Calculated properties

Task: estimate the HISS result for V_O containing one H in amorphous In_2Ga_1Zn_2O_x (remark: a learned potential made the glass; not checked against measurements; leaves out levels buried in the valence band; some of its traps are shallow in r2SCAN, and may ionise in a larger cell).
Answer: standard deviation over sites of the occupied Kohn-Sham defect level, charge -1 0.37 eV

Q: What does HISS give for oxygen vacancy in amorphous indium–gallium oxide (In:Ga atomic ratio 2:1) (remark: a learned potential made the glass; leaves out levels buried in the valence band; some of its traps are shallow in r2SCAN, and may ionise in a larger cell)?
A: The standard deviation over sites of the occupied Kohn-Sham defect level, charge 0 is 0.51 eV.

Q: What does DFT-HSE06 give for a single H atom trapped in an O vacancy in low-density amorphous InGaZnO₄ (4.75 g cm⁻³) (remark: a learned potential made the glass; not checked against measurements; leaves out levels buried in the valence band; some of its traps are shallow in r2SCAN, and may ionise in a larger cell)?
A: The standard deviation over sites of the occupied Kohn-Sham defect level, charge -1 is 0.42 eV.

Task: estimate the DFT-HSE06 result for a V_O filled by one H in amorphous In-Zn-O, In:Zn = 2:1 (remark: a learned potential made the glass; not checked against measurements; leaves out levels buried in the valence band; some of its traps are shallow in r2SCAN, and may ionise in a larger cell).
Answer: standard deviation over sites of the occupied Kohn-Sham defect level, charge -1 0.35 eV

Q: What does DFT-r2SCAN give for V_O containing one H in amorphous In_1Ga_3Zn_2O_x (remark: a learned potential made the glass; not checked against measurements; leaves out levels buried in the valence band; some of its traps are shallow in r2SCAN, and may ionise in a larger cell)?
A: The standard deviation over sites of the occupied Kohn-Sham defect level, charge -1 is 0.39 eV.

Task: estimate the DD-PBE0 result for oxygen vacancy in amorphous In–Ga–Zn–O (In:Ga:Zn = 1:1:4) (remark: a learned potential made the glass; may be too deep; leaves out levels buried in the valence band; some of its traps are shallow in r2SCAN, and may ionise in a larger cell).
Answer: standard deviation over sites of the occupied Kohn-Sham defect level, charge 0 0.43 eV

Task: estimate the DFT-HSE06 result for H at an interstitial site in amorphous In-Ga oxide (In:Ga = 1:1 at. ratio) (remark: a learned potential made the glass; not checked against measurements; leaves out levels buried in the valence band; some of its traps are shallow in r2SCAN, and may ionise in a larger cell).
Answer: standard deviation over sites of the filled Kohn-Sham defect level (charge -1, as a hydroxyl beside two trapped electrons) 0.40 eV

Task: estimate the DFT-r2SCAN result for an O vacancy holding one H in amorphous In-Ga-Zn oxide (In:Ga:Zn = 3:1:1) (remark: a learned potential made the glass; not checked against measurements; leaves out levels buried in the valence band; some of its traps are shallow in r2SCAN, and may ionise in a larger cell).
Answer: standard deviation over sites of the occupied Kohn-Sham defect level, charge -1 0.26 eV

Task: estimate the HISS result for a V_O filled by one H in amorphous In-Ga-O, In:Ga = 3:1 (remark: a learned potential made the glass; not checked against measurements; leaves out levels buried in the valence band; some of its traps are shallow in r2SCAN, and may ionise in a larger cell).
Answer: standard deviation over sites of the occupied Kohn-Sham defect level, charge -1 0.47 eV

Task: estimate the DD-PBE0 result for interstitial H in amorphous In-Ga-Zn oxide (In:Ga:Zn = 1:2:1) (remark: a learned potential made the glass; not checked against measurements; leaves out levels buried in the valence band; some of its traps are shallow in r2SCAN, and may ionise in a larger cell).
Answer: standard deviation over sites of the filled Kohn-Sham defect level (charge -1, as a hydroxyl beside two trapped electrons) 0.56 eV

Q: What does DFT-HSE06 give for oxygen vacancy in amorphous indium–gallium oxide (In:Ga atomic ratio 1:5) (remark: a learned potential made the glass; probably too shallow; leaves out levels buried in the valence band)?
A: The standard deviation over sites of the occupied Kohn-Sham defect level, charge 0 is 0.41 eV.

Task: estimate the HSE06 (relaxed in HSE06) result for an O vacancy in amorphous In-Ga-Zn oxide (In:Ga:Zn = 5:1:3) (remark: a learned potential made the glass; probably too shallow; leaves out levels buried in the valence band; some of its traps are shallow in r2SCAN, and may ionise in a larger cell).
Answer: standard deviation over sites of the occupied Kohn-Sham defect level, charge 0 0.30 eV

Q: What does DFT-r2SCAN give for a V_O filled by one H in amorphous Ga-Zn-O, Ga:Zn = 2:1 (remark: a learned potential made the glass; not checked against measurements; leaves out levels buried in the valence band; some of its traps are shallow in r2SCAN, and may ionise in a larger cell)?
A: The standard deviation over sites of the occupied Kohn-Sham defect level, charge -1 is 0.32 eV.

Q: What does DD-PBE0 give for an O vacancy in amorphous In-Ga oxide (In:Ga = 1:2) (remark: a learned potential made the glass; may be too deep; leaves out levels buried in the valence band; some of its traps are shallow in r2SCAN, and may ionise in a larger cell)?
A: The standard deviation over sites of the occupied Kohn-Sham defect level, charge 0 is 0.48 eV.

Task: estimate the HISS result for oxygen vacancy in amorphous In–Ga–Zn–O (In:Ga:Zn = 5:1:6) (remark: a learned potential made the glass; leaves out levels buried in the valence band; some of its traps are shallow in r2SCAN, and may ionise in a larger cell).
Answer: standard deviation over sites of the occupied Kohn-Sham defect level, charge 0 0.49 eV

Q: What does DD-PBE0 give for H_i in a-In-Ga-Zn-O (In:Ga:Zn = 2:1:1) (remark: a learned potential made the glass; not checked against measurements; leaves out levels buried in the valence band; some of its traps are shallow in r2SCAN, and may ionise in a larger cell)?
A: The standard deviation over sites of the filled Kohn-Sham defect level (charge -1, as a hydroxyl beside two trapped electrons) is 0.46 eV.

Task: estimate the HSE06 (relaxed in HSE06) result for a V_O filled by one H in amorphous In-Zn-O, In:Zn = 1:1 (remark: a learned potential made the glass; not checked against measurements; leaves out levels buried in the valence band; some of its traps are shallow in r2SCAN, and may ionise in a larger cell).
Answer: standard deviation over sites of the occupied Kohn-Sham defect level, charge -1 0.19 eV